First-principles data

Q: What does PBE give for the (10-11) surface plane of Sn4As3 (R-3m, #166) (3.5 Å film)?
A: The surface energy is 0.49 J/m2.

Task: estimate the SevenNet-l3i5 (machine-learned potential) result for the (11-20) surface plane of ordered Ga0.2Al0.8As (R3m, #160) (8.1 Å film).
Answer: surface energy 0.64 J/m2